* cubic pyrochlore calcium pyroniobate: MS0 theoretical widest gap near the Fermi level 1.865 eV, theoretical gap between filled and empty levels 1.865 eV [observed: Ca2Nb2O7 (phase not stated): band gap 4.3 eV (powder)]
* AmCl<sub>3</sub> (americium trichloride) (P6<sub>3</sub>/m, hexagonal), neutral point defect Li<sub>i</sub>, 24-atom cell: PBEsol+SOC net spin moment of the cell 34.84 μB, largest spin moment on one atom 5.788 μB, largest orbital moment on one atom, in size 1.603 μB